Relaxed structures from a DFT study of a free-standing 2.33 nm thick (110) film of OsAl (Pm-3m); 11 atomic layers

They can include metastable forms, forms that only their symmetry keeps from distorting, and reference structures, such as a clean host or a free molecule. Many lattices were held, and may come from another functional.

A film (11 Al and 11 Os atoms), relaxed in PBEsol:
22
Lattice="2.9976 0 0 0 4.2392 0 0 0 36.2" pbc="T T F"
Al 0 0 7.453
Os 1.499 2.12 7.574
Os 1.499 0 9.631
Al 0 2.12 9.651
Al 0 0 11.738
Os 1.499 2.12 11.742
Os 1.499 0 13.856
Al 0 2.12 13.865
Al 0 0 15.981
Os 1.499 2.12 15.98
Os 1.499 0 18.1
Al 0 2.12 18.1
Al 0 0 20.219
Os 1.499 2.12 20.22
Os 1.499 0 22.344
Al 0 2.12 22.335
Al 0 0 24.462
Os 1.499 2.12 24.458
Al 0 2.12 26.549
Os 1.499 0 26.569
Os 1.499 2.12 28.626
Al 0 0 28.747

A film (11 Al and 11 Os atoms), relaxed in r2SCAN:
22
Lattice="2.9976 0 0 0 4.2392 0 0 0 36.2" pbc="T T F"
Al 0 0 7.495
Os 1.499 2.12 7.534
Os 1.499 0 9.642
Al 0 2.12 9.622
Al 0 0 11.746
Os 1.499 2.12 11.729
Os 1.499 0 13.861
Al 0 2.12 13.857
Al 0 0 15.982
Os 1.499 2.12 15.978
Os 1.499 0 18.1
Al 0 2.12 18.1
Al 0 0 20.218
Os 1.499 2.12 20.222
Os 1.499 0 22.339
Al 0 2.12 22.343
Al 0 0 24.454
Os 1.499 2.12 24.471
Os 1.499 0 26.558
Al 0 2.12 26.578
Al 0 0 28.705
Os 1.499 2.12 28.666
